Q: What does r²SCAN give for the (001) facet of tetragonal V$_2$O(PO$_4$)?
A: The γ$_{surf}$ is 1.22 J m⁻².

Task: estimate the r2SCAN+rVV10 result for the (0001) facet of Ca$_2$IrB (R3m).
Answer: γ$_{surf}$ 0.73 J m⁻²

Q: What does r²SCAN give for the ($\bar{3}$41) facet of Zn$_7$In$_8$SnP$_8$S$_8$ (P1) (remark: may be polar)?
A: The γ$_{surf}$ is 0.64 J m⁻².

Q: What does r²SCAN give for the (10$\bar{1}$4) facet of Sc$_8$ZrTi$_9$B$_{36}$ (R$\bar{3}$m)?
A: The γ$_{surf}$ is 3.26 J m⁻².

Task: estimate the r²SCAN result for the (011) facet of Co$_5$Al$_6$ (Immm).
Answer: γ$_{surf}$ 2.25 J m⁻²

Q: What does r²SCAN give for the (021) facet of BiNb$_3$O$_9$ (P2$_1$/m)?
A: The γ$_{surf}$ is 0.85 J m⁻².

Q: What does r2SCAN+rVV10 give for the (101) surface of RuSb (Pnma)?
A: The γ$_{surf}$ is 1.61 J m⁻².

Task: estimate the r²SCAN result for the (111) surface of TaMoB (Cmcm).
Answer: γ$_{surf}$ 3.15 J m⁻²

Task: estimate the r²SCAN result for the (10$\bar{1}$0) facet of HoRhSn (P$\bar{6}$2m).
Answer: γ$_{surf}$ 1.43 J m⁻²

Q: What does r²SCAN give for the (010) facet of MnNb$_8$Mo$_3$O$_{32}$ (P1) (remark: may be polar)?
A: The γ$_{surf}$ is 0.65 J m⁻².

Q: What does r2SCAN+rVV10 give for the (11-20) surface of Zr6FeAl2 (P-62m)?
A: The γ$_{surf}$ is 1.90 J m⁻².

Task: estimate the r²SCAN result for the (011) facet of BaGe$_7$N$_{10}$ (Pc) (remark: may be polar).
Answer: γ$_{surf}$ 1.54 J m⁻²